Crystal	Space group	Theory	Ratio of the second-greatest to the greatest of the three principal plasma energies	Share of sunlight that a flat surface absorbs [%]	Transmittance of daylight through a film 10 nm thick [%]	Plasmonic quality −ε1/ε2 at 633 nm	Reflectance at 633 nm [%]	Contrast of the reflectance between polarisations at 633 nm [points]
VSc$_3$O	P4/mmm	DFT-r2SCAN	1	53	31	0.00	47	5